tetragonal ditantalum silicide (I4/mcm) / RPBE on rescaled r2SCAN geometries (remark: not checked against measurements) / bulk ballistic conductance per unit area along [100] at room temperature 0.401 ×10¹⁵ S/m²